Crystal & Symmetry & Case & Theory & Remark & Result \\
\hline
Rh3Ni2CuAl6 & C2/m & - & DFT (PBEsol) & - & volume 12.7 Å³/atom \\
monoclinic Pb$_4$Cd$_3$TeS$_2$Se$_4$ & Cm & - & r2SCAN meta-GGA & - & mean electron effective mass 0.40 m_e \\
cubic TiPdZnAl & F-43m & Pd$_{Zn}$[0] center, 32-atom supercell, referenced to the pure elements & r2SCAN+SOC & - & formation energy -1.27 eV \\
Ti5Sb3 & I4/mcm & (101) surface, 7.2 Å film & DFT (PBEsol) & - & work function 4.01 eV \\
monoclinic SnGeSe$_3$ & P2$_1$/c & 2D slab, number of layers: 2 & HSE06 hybrid DFT & - & ionization energy 5.56 eV \\
MgCd4Se2Te3 & Cm & neutral Cd vacancy (next to 4 Te), 30-atom cell, from the pure elements & PET-OMat-S+D3(BJ) (machine-learned potential) & - & formation energy 2.14 eV \\
(010)-oriented monoclinic Ca$_2$Zn$_3$Al surface & Cm & 4.5 Å thick film & SOGGA & - & density of states within about 0.2 eV of the Fermi level 0.694 states/eV per atom \\
hexagonal TaNbInC & P-6m2 & - & HSE06 hybrid DFT & - & density of states within about 0.4 eV of the Fermi level 0.336 states/eV per atom \\
orthorhombic SrCaGaSi & Amm2 & Ta$_{Ca}$ center, site fraction 1/7 & vdW-DF2 & - & density of states within about 0.4 eV of the Fermi level 0.507 states/eV per atom \\
orthorhombic ordered V$_2$Al$_{0.5}$Ga$_{0.5}$ & Cmmm & - & MS1 & - & density of states within about 0.4 eV of the Fermi level 0.894 states/eV per atom \\
(100)-oriented tetragonal copper germanide surface & I4/mmm & 11.0 Å thick film & HSE06 hybrid DFT & - & computed band gap 0.00 eV \\
(100)-oriented tetragonal TaCoNi$_2$ surface & I-4m2 & 5.4 Å thick film & r2SCAN meta-GGA & - & surface energy 3.08 J/m2 \\
TiPd5Si & P4/mmm & neutral Pd-on-Si antisite, 28-atom cell & v2-sregTM & - & density of states within about 0.4 eV of the Fermi level 0.341 states/eV per atom \\
ZrAuCu & - & (100) thin film, thickness ≈ 8 Å, Pt substituted for the outermost Au & r2SCAN meta-GGA & doubtful & net magnetic moment 0.17 μB/atom \\
hexagonal Hf$_4$AuGaN$_2$ & P-6m2 & - & r2SCAN meta-GGA & - & density of states within about 0.2 eV of the Fermi level 0.309 states/eV per atom \\
LaGaAl3 & I4mm & (100) surface, 4.3 Å film & DFT (PBEsol) & - & work function 4.14 eV \\
(11-20)-oriented trigonal CoAg$_3$Cu$_2$ surface & P3m1 & 6.8 Å thick film & DFT (PBEsol) & - & density of states within about 0.2 eV of the Fermi level 0.590 states/eV per atom; largest spin moment on one atom 1.817 μB \\
LaNi6Cu6 & C2/m & Co substituting for Ni (12-fold site), 1 in 12 & TM & doubtful & net spin moment of the cell 2.119 μB \\
(010)-oriented monoclinic YMoN$_3$ surface & P2$_1$/m & 5.4 Å thick film & HISS & - & electron affinity 2.47 eV \\
BaPbI & - & V$_{I}$[0] center in a sheet, 24-site supercell & r2SCAN meta-GGA & - & height between the outermost atoms 9.206 Å; mean outward shift of the defect site's first shell of neighbours 0.187 Å; largest shift of a host atom 0.190 Å \\
(110)-oriented tetragonal YScRuAg surface & P4mm & 9.3 Å thick film & r2SCAN+rVV10 & doubtful & density of states within about 0.2 eV of the Fermi level 0.689 states/eV per atom \\
monoclinic La$_2$Cr$_2$C$_3$ & C2/m & V$_{La}$[0] center, 28-site supercell & DFT (PBEsol) & - & density of states within about 0.4 eV of the Fermi level 0.597 states/eV per atom \\
monoclinic Ca$_2$Cu$_2$Ga & C2/c & - & r2SCAN meta-GGA & - & density of states within about 0.2 eV of the Fermi level 0.543 states/eV per atom \\
Cr3Ge & Pm-3n & Sb substituting for Ge, 1 in 8 & DFT-LDA & - & substitution energy 1.57 eV \\